DFT results

Within PBEsol, TaNbPt4Al10 (space group Cmmm) is found to have a transverse speed of sound in a polycrystal of 2.680 km/s and an elastic Debye temperature of 360.8 K.
Within PET-MAD-S 1.6 (machine-learned potential), AlGa3S2Se4 (space group P1) is found to have a transverse speed of sound in a polycrystal of 2.289 km/s and an elastic Debye temperature of 260.5 K.
Within r2SCAN, monoclinic Y4SnSbSeS (space group P2/m, No. 10) is found to have a transverse speed of sound in a polycrystal of 2.783 km/s and an elastic Debye temperature of 308.5 K.
Within MACE-MPA-0 (machine-learned potential), La3Zn2CdGa9 (space group F222) is found to have a transverse speed of sound in a polycrystal of 2.257 km/s and an elastic Debye temperature of 272.4 K.
monoclinic AlGa3S6 (space group Cm, No. 8) was studied in PBEsol, where its transverse speed of sound in a polycrystal equals 2.489 km/s and its elastic Debye temperature equals 284.7 K.
Within MACE-MPA-0 (machine-learned potential), CoPtCu4Al (space group Pm) is found to have a transverse speed of sound in a polycrystal of 2.439 km/s and an elastic Debye temperature of 347.2 K.
Ag3Pd2Sn (space group C2) was studied in r2SCAN, where its transverse speed of sound in a polycrystal equals 1.744 km/s and its elastic Debye temperature equals 227.5 K.
tetragonal Zr8GaCo3 (space group P422, No. 89) was studied in r2SCAN, where its transverse speed of sound in a polycrystal equals 1.658 km/s and its elastic Debye temperature equals 210.8 K.
Within r2SCAN, orthorhombic TaNb5Se24I2 (space group Cccm, No. 66) is found to have a transverse speed of sound in a polycrystal of 1.120 km/s and an elastic Debye temperature of 122.7 K.
Nb4Co5NiAl2 (space group Amm2) was studied in PBEsol, where its transverse speed of sound in a polycrystal equals 3.363 km/s and its elastic Debye temperature equals 477.8 K.
Within PET-OMat-S+D3(BJ) (machine-learned potential), Cd8Mg2SeSTe8 (space group P1) is found to have a transverse speed of sound in a polycrystal of 1.541 km/s and an elastic Debye temperature of 161.9 K.
Within MACE-MPA-0 (machine-learned potential), CrFe4Al6 (space group Immm) is found to have a transverse speed of sound in a polycrystal of 3.215 km/s and an elastic Debye temperature of 452.6 K.